Simulation summary

Task: estimate the DFT (PBEsol) result for Ta2NbC2Si (space group I4mm).
Answer: lowest optical phonon at the zone centre (negative if imaginary) 90.51 cm⁻¹

Q: What does r2SCAN meta-GGA give for ScGaCO (space group R-3m)?
A: The lowest optical phonon at the zone centre (negative if imaginary) is 106.4 cm⁻¹.

Q: What does DFT (PBEsol) give for YNb2Ru3 (space group P4/mmm)?
A: The lowest optical phonon at the zone centre (negative if imaginary) is 75.08 cm⁻¹, the resistivity from phonons at 300 K (in the basal plane) is 64.64 μΩ cm, the resistivity from phonons at 300 K (along c) is 71.48 μΩ cm, the electron-phonon coupling constant λ is 1.015 and the electrons' mean free path at 300 K is 3.330 nm.

Task: estimate the vdW-DF2 result for LiZn2GaSe4 (space group I-42m).
Answer: lowest optical phonon at the zone centre (negative if imaginary) 71.25 cm⁻¹

Q: What does DFT (PBEsol) give for CsCd₄P₃ (cesium cadmium phosphide) (space group No. 123)?
A: The lowest optical phonon at the zone centre (negative if imaginary) is 38.36 cm⁻¹, the mean lattice thermal conductivity at 300 K is 1.125 W/(m K), the lattice thermal conductivity across the c axis at 300 K is 1.475 W/(m K), the lattice thermal conductivity along the c axis at 300 K is 0.426 W/(m K) and the mean lattice thermal conductivity at 300 K with a single isotope of each element is 1.130 W/(m K).

Task: estimate the r2SCAN meta-GGA result for B7 N5 P2 (space group No. 119).
Answer: lowest optical phonon at the zone centre (negative if imaginary) 216.0 cm⁻¹, mean lattice thermal conductivity at 300 K 166.7 W/(m K), lattice thermal conductivity across the c axis at 300 K 202.2 W/(m K) and mean lattice thermal conductivity at 300 K with a single isotope of each element 188.3 W/(m K)

Q: What does MACE-MPA-0+D3(BJ) (machine-learned potential) give for Ba3NiO4 (space group R-3c) (-1.2% uniaxial strain along [11-20])?
A: The lowest optical phonon at the zone centre (negative if imaginary) is 43.52 cm⁻¹.

Task: estimate the r2SCAN meta-GGA result for Ti₅NbC₃ (titanium niobium carbide) (space group No. 157).
Answer: lowest optical phonon at the zone centre (negative if imaginary) 197.7 cm⁻¹